Calculated properties

DFT (PBEsol) gives PrPd2Hg4Tl3 (space group I-4m2) an enthalpy of formation of -0.3 eV/atom.

r2SCAN meta-GGA predicts that VTcO6 (space group P1) has an enthalpy of formation of -1.8 eV/atom.